[PBEsol] FeAg2ZnO4 (P2/m), spins 120° spiral: mean distance to the closest neighbouring atom = 1.946 Å
[r2SCAN] Y3Lu3Ta2O14 (C2), +3.6% shear strain between [010] and [001]: mean distance to the closest neighbouring atom = 2.083 Å, shortest center-to-vertex distance in the O coordination polyhedron = 1.920 Å, maximum first-shell bond length around oxygen = 2.395 Å
[r2SCAN] intermetallic ScNi5In2 (I4/mmm), on the lattice of ScPd5In2: mean distance to the closest neighbouring atom = 2.762 Å, ⟨d⟩ from the Ni site to its 12 NNs = 2.865 Å
[r2SCAN] intermetallic Ta3Nb (Cmcm), +1.12% shear strain between [001] and [100]: mean distance to the closest neighbouring atom = 2.838 Å, shortest center-to-vertex distance in the Ta coordination polyhedron = 2.834 Å, maximum first-shell bond length around tantalum = 2.890 Å
[r2SCAN] AgCuCoSn (Pmmm), +1.5% shear strain between [010] and [100]: mean distance to the closest neighbouring atom = 2.624 Å, shortest center-to-vertex distance in the Cu coordination polyhedron = 2.624 Å, maximum first-shell bond length around copper = 2.906 Å
[HSE06] zinc-blende SiGe, +2% uniaxial strain along [001], other dimensions held: mean distance to the closest neighbouring atom = 2.418 Å, shortest center-to-vertex distance in the Ge coordination polyhedron = 2.418 Å, maximum first-shell bond length around germanium = 2.418 Å
[r2SCAN] AuAg2Sn4 (C2/m), +3% biaxial strain in the (001) plane, other dimensions held: mean distance to the closest neighbouring atom = 2.872 Å, shortest center-to-vertex distance in the Au coordination polyhedron = 2.866 Å, maximum first-shell bond length around gold = 3.061 Å
[HSE06] potassium tantalum niobium oxide (K4Ta3NbO12) (Im-3m), +2% biaxial strain in the (111) plane, other dimensions held: mean distance to the closest neighbouring atom = 2.182 Å, shortest center-to-vertex distance in the O coordination polyhedron = 2.018 Å, maximum first-shell bond length around oxygen = 2.022 Å
[r2SCAN] Mg4Sc6HfZr (I4/mmm), +2% biaxial strain in the (001) plane, other dimensions held: mean distance to the closest neighbouring atom = 3.204 Å, shortest center-to-vertex distance in the Mg coordination polyhedron = 3.221 Å, maximum first-shell bond length around magnesium = 3.326 Å
[r2SCAN] Nb2Mo5 (C2/m), +3% biaxial strain in the (001) plane, other dimensions held: mean distance to the closest neighbouring atom = 2.781 Å, shortest center-to-vertex distance in the Mo coordination polyhedron = 2.773 Å, maximum first-shell bond length around molybdenum = 2.864 Å
[PBEsol] intermetallic MnFe14Al (Cmmm), +1.5% uniaxial strain along [001], other dimensions held: mean distance to the closest neighbouring atom = 2.418 Å, shortest center-to-vertex distance in the Al coordination polyhedron = 2.423 Å, maximum first-shell bond length around aluminum = 2.800 Å
[PBEsol] magnesium cadmium zinc sulfide (MgCd3Zn2S6) (P3m1), on the lattice of MgCd3Zn2Se6: mean distance to the closest neighbouring atom = 2.527 Å, ⟨d⟩ from the S site to its 4 NNs = 2.564 Å
[r2SCAN] intermetallic URhGa5 (P4/mmm), +2.4% uniaxial strain along [100], other dimensions held: mean distance to the closest neighbouring atom = 2.661 Å, shortest center-to-vertex distance in the U coordination polyhedron = 2.939 Å, maximum first-shell bond length around uranium = 3.360 Å
[r2SCAN] TaHfW2 (Fm-3m), on the lattice of TaNbW2: mean distance to the closest neighbouring atom = 2.797 Å, ⟨d⟩ from the Hf site to its 8 NNs = 2.797 Å
[r2SCAN] magnesium bismuth oxide (MgBi2O6) (P4_2/mnm), +3% uniaxial strain along [110], other dimensions held: mean distance to the closest neighbouring atom = 2.100 Å, shortest center-to-vertex distance in the O coordination polyhedron = 2.076 Å, maximum first-shell bond length around oxygen = 2.164 Å
[r2SCAN] BaYSb (I4/mmm), on the lattice of BaYBi: mean distance to the closest neighbouring atom = 3.417 Å, ⟨d⟩ from the Sb site to its 9 NNs = 3.520 Å
[r²SCAN+rVV10] Mo2SSe2Te (P3m1), +3% biaxial strain in the (0001) plane, other dimensions held: mean distance to the closest neighbouring atom = 2.552 Å, shortest center-to-vertex distance in the Se coordination polyhedron = 2.548 Å, maximum first-shell bond length around selenium = 2.570 Å
[r2SCAN] Mg2PdO3 (Immm), +4.5% shear strain between [100] and [010]: mean distance to the closest neighbouring atom = 2.088 Å, shortest center-to-vertex distance in the O coordination polyhedron = 2.057 Å, maximum first-shell bond length around oxygen = 2.281 Å
[r2SCAN] vanadium oxide (V4O9) (Pnma), +1.5% uniaxial strain along [010], other dimensions held: mean distance to the closest neighbouring atom = 1.743 Å, shortest center-to-vertex distance in the O coordination polyhedron = 1.642 Å, maximum first-shell bond length around oxygen = 1.990 Å
[r²SCAN+rVV10] zirconium niobium selenide (ZrNb3Se8) (R-3m), on the lattice of ZrTi3Se8: mean distance to the closest neighbouring atom = 2.625 Å, ⟨d⟩ from the Nb site to its 6 NNs = 2.621 Å
[r²SCAN+rVV10] Ga3B5N5As3 (P3m1), on the lattice of Al3B5N5As3: mean distance to the closest neighbouring atom = 1.910 Å, average distance from the Ga site to its first coordination shell = 2.468 Å
[HSE06] Na3TeF (Pm-3m), +1.5% biaxial strain in the (001) plane, other dimensions held: mean distance to the closest neighbouring atom = 2.559 Å, shortest center-to-vertex distance in the Na coordination polyhedron = 2.345 Å, maximum first-shell bond length around sodium = 2.381 Å
[PBEsol] titanium lead oxide (Ti3PbO) (Pm-3m), on the lattice of Ti3SnO: mean distance to the closest neighbouring atom = 2.251 Å, ⟨d⟩ from the Pb site to its 12 NNs = 2.939 Å
[PBEsol] intermetallic CoNiCuAl (P4mm), on the lattice of RuNiCuAl: mean distance to the closest neighbouring atom = 2.495 Å, ⟨d⟩ from the Co site to its 14 NNs = 2.681 Å